crystal; space group; system; method; remark; result
Ga₂O₃(010) (β phase, bare surface); -; reaction GaCl3(NH3)* + NH3(g) → GaCl3(NH3)2* at a top Ga atom (originally bonded to 3 O), cell area 1.37 nm²; HSE06-D3(BJ)//r²SCAN+rVV10; "not checked against measurements; a state may be metastable; the surface is metastable, as it has a lower form"; reaction energy ΔE for taking up the ligand -0.97 eV
SnF₄ (bulk); I4/mmm; etch reaction SnF4(s) + HCl(g) → SnF3Cl(g) + HF(g); ωB97M-V//r²SCAN+rVV10; only r2SCAN+rVV10 has a lab check's verdict; overall ΔE per removed atom 1.52 eV
monoclinic (P21/c) HfO2 with Y on 6.25% of the cation sites, Ti on 3.12% of the cation sites and compensating vacancies on 1.56% of the O sites; -; stress-free, one quasi-random Hf29Y2TiO63 cell; r²SCAN+rVV10; -; "crystal density 9.634 g/cm^3; effective polar phonon wavenumber 342 cm^-1"
AlN (wurtzite), B content 16.7% of cation sites; -; (0001) film, 0% biaxial strain, one Al₄₀B₈N₄₈ SQS; r²SCAN; not checked against measurements; v_L along c at constant D 11.19 km s⁻¹